| crystal | symmetry | system | method | remark | result | measured |
|---|---|---|---|---|---|---|
| monoclinic Cs2CN2 | #12 | - | HSE06 | - | calculated direct band gap 4.016 eV | - |
| stannite CCdTS | #121 | - | HSE06 | - | calculated direct band gap 1.074 eV | band gap 1.4 eV (tetragonal) |
| tetragonal Ba2HfZrO6 | #123 | -2.4% equibiaxial strain in (001), other strain components zero | DD-RSH-CAM | - | calculated direct band gap 6.048 eV | - |
| trigonal Mg2Hg2SSe3 | #156 | - | PBE0 | - | calculated direct band gap 1.687 eV | - |
| orthorhombic CsRbAu2O4 | #38 | - | HSE06 | - | calculated direct band gap 3.788 eV | - |
| monoclinic CsRbK2Br4 | #10 | - | r2SCAN | - | calculated direct band gap 4.888 eV | - |
| rhombohedral Mg6SeTe5 | #146 | +3% equibiaxial strain in (10-10), other strain components zero | HSE06 | - | calculated direct band gap 2.815 eV; strain energy per atom 15.00 meV per atom; average in-plane normal stress (+ tensile, − compressive) 2.339 GPa | - |
| cubic magnesium iron hexahydride | #225 | under 10 GPa pressure | B3LYP | - | calculated direct band gap 4.685 eV | - |
| rhombohedral RbYIn2F6 | #146 | under 6 GPa pressure | DD-RSH-CAM | - | calculated direct band gap 5.032 eV | - |
| tetragonal CuCd2GaSe4 | #82 | biaxial ε_∥ = -3.6%, (110) plane | PBEsol+U | - | calculated direct band gap 0.378 eV | - |
| tetragonal Pb6CdSe7 | #139 | biaxial ε_∥ = +0.5%, (110) plane | ωB97X | doubtful: the k-mesh, or the interpolation on it, may be too coarse | calculated direct band gap 7.705 eV | - |
| Sr2ZnO3 | Pnma | +1% biaxial strain in the (100) plane | HSE06 | - | calculated direct band gap 4.219 eV | - |
| rhombohedral CaHgI2 | #166 | biaxial ε_∥ = +4.5%, (11-20) plane | r²SCAN0 | - | calculated direct band gap 5.279 eV | - |
| rhombohedral Mg5ZnS3Se3 | #146 | - | LDA | - | calculated direct band gap 2.287 eV | - |
| trigonal AgTlGeBr6 | #149 | - | HSE06 | - | calculated direct band gap 1.680 eV; harmonic mean of the directional hole effective masses 0.987 m_0; Voigt–Reuss–Hill shear modulus 4.11 GPa; Young's modulus E in the Hill approximation 11.22 GPa; elastic stiffness constant C11 25.73 GPa; elastic stiffness constant C12 17.34 GPa | - |
| monoclinic InScGaAl2N5 | #8 | - | HISS | - | calculated direct band gap 3.934 eV | - |
| half-Heusler TiCoSb | F-43m | +0.8% biaxial strain in the (001) plane | PBE0 | - | calculated direct band gap 3.232 eV | - |
| rhombohedral Ga4Al3N7 | #160 | in the unit cell of Sc4Al3N7 | HSE06 | - | calculated direct band gap 2.637 eV | - |
| rhombohedral ThCdNAs | #166 | - | PBEsol | - | calculated direct band gap 0.570 eV | - |
| tetragonal B5N2P2As | #119 | under 7.5 GPa pressure | B3PW91 | - | calculated direct band gap 1.518 eV | - |
| MgBe2As2 | P-3m1 | - | PBE0-1/3 | - | calculated direct band gap 4.343 eV | - |
| In2SSeTe | P21/m | - | HSE06+D3(BJ) | - | calculated direct band gap 0.559 eV | - |
| rhombohedral BaGeTe2 | #166 | - | TASK | - | calculated direct band gap 2.321 eV | - |
| monoclinic In2Al2N3P | #5 | - | HSE03 | - | calculated direct band gap 1.154 eV | - |